Computed values

Compound	Symmetry	System	Method	Remark	E_vac − E_VBM [eV]
(1 1 0)-oriented SrScCuSeTe2 surface	Cmcm, No. 63	7.9 Å film	rev-vdW-DF2	-	4.9
Mo2STe3	C2/m	sheet, 4 layers	r²SCAN+rVV10	-	4.5
(1 0 0)-oriented Pb4SnS3Se2 surface	Imm2, No. 44	8.4 Å film	revTPSS	-	4.6
(1 1 0)-oriented Sr3CaS4 surface	P4/mmm, No. 123	11.8 Å film	HSE06	-	5.2
(1 0 0)-oriented perovskite YGaO3 surface	Pnma, No. 62	11.1 Å film	HSE06	-	7.2
SrMg2CrN4	Pmn21	(110) surface, 8.8 Å film	r²SCAN	-	2.9
(1 0 0)-oriented ScSeS surface	P21, No. 4	7.4 Å film	WC	doubtful: the cells may differ in a second way, such as a distortion that only some of them made, so their differences needn't come from the stated change	4.8
(1 0 0)-oriented tetragonal strontium cobalt tungstate surface	-	11.0 Å film	r²SCAN	not the ground state	4.4